Computed values

HfO2 in the antipolar Pbca structure, dual-substituted on the cation sublattice with 6.25% Lu and 6.25% Ta (zero stress, one Hf28Lu2Ta2O64 special quasirandom structure (SQS)) was studied in r2SCAN+rVV10 (remark: not checked against measurements), where its total energy difference with respect to the polar Pca2_1 polymorph equals -19.4 meV per formula unit. the nonpolar orthorhombic Pbcn polymorph of Hf0.5Zr0.5O2 at cation fractions of 12.5% Y and 12.5% Ta (zero stress, one Hf12Zr12Y4Ta4O64 special quasirandom structure (SQS)) was studied in DFT-PBEsol (remark: not checked against measurements), where its total energy difference with respect to the polar Pca2_1 polymorph equals 60.6 meV per formula unit. Within r2SCAN+rVV10, t-phase ZrO2 (P42/nmc) with 6.25% Be (cation-site basis) and 3.12% compensating O vacancies (O-site basis) (zero stress, one Zr30Be2O62 special quasirandom structure (SQS)) (remark: this method missed its lab check) is found to have a total energy difference with respect to the polar Pca2_1 polymorph of -39.6 meV per formula unit. Within DFT (LDA), P42/nmc ZrO2 containing 6.25 cation% Ga, 6.25 cation% Sc and compensating vacancies on 3.12% of O sites (zero stress, one Zr28Ga2Sc2O62 special quasirandom structure (SQS)) (remark: the same calculation in r2SCAN+rVV10 missed its lab check; the polar phase is strongly distorted) is found to have a total energy difference with respect to the polar Pca2_1 polymorph of -55.6 meV per formula unit. Within r2SCAN+rVV10, Hf0.5Zr0.5O2, tetragonal, S.G. P42/nmc, cation sites 3.12% Sc and 3.12% Ta (zero stress, one Hf15Zr15ScTaO64 special quasirandom structure (SQS)) (remark: this method missed its lab check) is found to have a total energy difference with respect to the polar Pca2_1 polymorph of 54.2 meV per formula unit. Within DFT (LDA), Pbca HfO2 with 6.25% Sc cation-site substitution, 1.56% compensating O-site vacancies and 1.56% uncompensated O-site vacancies (zero stress, one Hf30Sc2O62 special quasirandom structure (SQS)) (remark: not checked against measurements) is found to have a total energy difference with respect to the polar Pca2_1 polymorph of -14.0 meV per formula unit. P42/nmc Hf0.5Zr0.5O2 containing 12.5 cation% Al, 6.25 cation% Ce and compensating vacancies on 3.12% of O sites (zero stress, one Hf13Zr13Al4Ce2O62 special quasirandom structure (SQS)) was studied in DFT-r2SCAN (remark: the same calculation in r2SCAN+rVV10 missed its lab check; the tetragonal cell is distorted, and is tetragonal only on average), where its total energy difference with respect to the polar Pca2_1 polymorph equals -54.8 meV per formula unit. antipolar orthorhombic (Pbca) Hf0.5Zr0.5O2 with Lu on 3.12% of the cation sites and Ta on 3.12% of the cation sites (stress-free, one quasi-random Hf15Zr15LuTaO64 cell) was studied in DFT-PBEsol (remark: not checked against measurements), where its total energy difference with respect to the polar Pca2_1 polymorph equals -14.2 meV per formula unit. tetragonal (P42/nmc) ZrO2 with Ca on 6.25% of the cation sites and compensating vacancies on 3.12% of the O sites (stress-free, one quasi-random Zr30Ca2O62 cell) was studied in DFT-PBEsol (remark: the same calculation in r2SCAN+rVV10 missed its lab check; the polar phase is strongly distorted), where its total energy difference with respect to the polar Pca2_1 polymorph equals -21.4 meV per formula unit. Within DFT-PBEsol, non-polar orthorhombic (Pbcn) HfO2 with Dy on 6.25% of the cation sites and compensating vacancies on 1.56% of the O sites (stress-free, one quasi-random Hf30Dy2O63 cell) (remark: not checked against measurements) is found to have a total energy difference with respect to the polar Pca2_1 polymorph of 85.3 meV per formula unit. antipolar orthorhombic (Pbca) HfO2 with Al on 12.5% of the cation sites and compensating vacancies on 3.12% of the O sites, with the dopants clustered on neighbouring sites (Hf28Al4O62 periodic cell, no epitaxial constraint, relaxed lattice) was studied in DFT-r2SCAN (remark: not checked against measurements), where its total energy difference with respect to the polar Pca2_1 polymorph equals -5.1 meV per formula unit. Within DFT-r2SCAN, Pbca HfO2 with 3.12% Ca cation-site substitution, 1.56% compensating O-site vacancies and 1.56% uncompensated O-site vacancies (zero stress, one Hf31CaO62 special quasirandom structure (SQS)) (remark: not checked against measurements) is found to have a total energy difference with respect to the polar Pca2_1 polymorph of -12.6 meV per formula unit. Within DFT-PBEsol, monoclinic (P21/c) HfO2 with Y on 6.25% of the cation sites and F on 3.12% of the anion sites (stress-free, one quasi-random Hf30Y2O62F2 cell) (remark: not checked against measurements) is found to have a total energy difference with respect to the polar Pca2_1 polymorph of -52.6 meV per formula unit. P21/c HfO2 co-doped with 6.25% Al and 6.25% Sc on the cation sublattice, charge-compensated by vacancies on 3.12% of O sites (zero stress, one Hf28Al2Sc2O62 special quasirandom structure (SQS)) was studied in DFT-r2SCAN (remark: not checked against measurements), where its total energy difference with respect to the polar Pca2_1 polymorph equals -56.5 meV per formula unit. the nonpolar orthorhombic Pbcn polymorph of Hf0.5Zr0.5O2 at cation fractions of 12.5% Sc and 12.5% Nb (zero stress, one Hf12Zr12Sc4Nb4O64 special quasirandom structure (SQS)) was studied in HSE06 on r2SCAN+rVV10 geometries (remark: not checked against measurements), where its total energy difference with respect to the polar Pca2_1 polymorph equals -14.4 meV per formula unit. Within r2SCAN+rVV10, HfO2, tetragonal, S.G. P42/nmc, cation sites 12.5% La and 6.25% Mo (zero stress, one Hf26La4Mo2O64 special quasirandom structure (SQS)) (remark: this method missed its lab check; the tetragonal cell is distorted, and is tetragonal only on average) is found to have a total energy difference with respect to the polar Pca2_1 polymorph of -17.1 meV per formula unit. Within DFT-PBEsol, non-polar orthorhombic (Pbcn) HfO2 with Zr on 25% of the cation sites, with the dopants filling adjacent cation planes in turn, normal to the polar phase's c axis (Hf24Zr8O64 periodic cell, no epitaxial constraint, relaxed lattice) (remark: not checked against measurements) is found to have a total energy difference with respect to the polar Pca2_1 polymorph of 74.1 meV per formula unit. Within HSE06 on r2SCAN+rVV10 geometries, antipolar orthorhombic (Pbca) ZrO2 with La on 3.12% of the cation sites and F on 1.56% of the anion sites (stress-free, one quasi-random Zr31LaO63F cell) (remark: not checked against measurements) is found to have a total energy difference with respect to the polar Pca2_1 polymorph of -7.0 meV per formula unit. Within DFT (LDA), vacancy-compensated Sr-doped Hf0.5Zr0.5O2 (monoclinic, P21/c) with 6.25% Sr on cation sites and 3.12% vacancies on O sites (zero stress, one Hf15Zr15Sr2O62 special quasirandom structure (SQS)) (remark: not checked against measurements) is found to have a total energy difference with respect to the polar Pca2_1 polymorph of -18.1 meV per formula unit. Ge-doped t-Hf0.5Zr0.5O2 (P42/nmc) with 3.12% cation substitution and 1.56% of O sites vacant, the vacancies left uncompensated (zero stress, one Zr16Hf15GeO63 special quasirandom structure (SQS)) was studied in HSE06 on r2SCAN+rVV10 geometries (remark: the same calculation in r2SCAN+rVV10 missed its lab check; the tetragonal cell is distorted, and is tetragonal only on average), where its total energy difference with respect to the polar Pca2_1 polymorph equals 26.6 meV per formula unit. monoclinic (P21/c) HfO2 with La on 6.25% of the cation sites and Mo on 3.12% of the cation sites (stress-free, one quasi-random Hf29La2MoO64 cell) was studied in DFT-PBEsol (remark: not checked against measurements), where its total energy difference with respect to the polar Pca2_1 polymorph equals -38.5 meV per formula unit. Within DFT-r2SCAN, ZrO2:Gd,Ge (antipolar Pbca, Gd = 6.25% of cations, Ge = 3.12% of cations, compensating V_O = 1.56% of O sites) (zero stress, one Zr29Gd2GeO63 special quasirandom structure (SQS)) (remark: not checked against measurements) is found to have a total energy difference with respect to the polar Pca2_1 polymorph of -2.9 meV per formula unit. ZrO2:La,Ge (antipolar Pbca, La = 12.5% of cations, Ge = 6.25% of cations, compensating V_O = 3.12% of O sites) (zero stress, one Zr26La4Ge2O62 special quasirandom structure (SQS)) was studied in DFT-PBEsol (remark: not checked against measurements; the polar phase is strongly distorted; a more distorted form of the stress-free polar phase is lower; the antipolar phase is strongly distorted), where its total energy difference with respect to the polar Pca2_1 polymorph equals -3.3 meV per formula unit. the tetragonal polymorph of Hf0.5Zr0.5O2 (P42/nmc) with tin replacing 18.8% of the host cations (zero stress, one Hf13Zr13Sn6O64 special quasirandom structure (SQS)) was studied in HSE06 on r2SCAN+rVV10 geometries (remark: the same calculation in r2SCAN+rVV10 missed its lab check), where its total energy difference with respect to the polar Pca2_1 polymorph equals 34.1 meV per formula unit.